Compound, Case, Theory, Remark, Conduction band minimum below the vacuum level [eV]
GaInSe2, free-standing 2D crystal, PBE0@PBE, doubtful, 3.89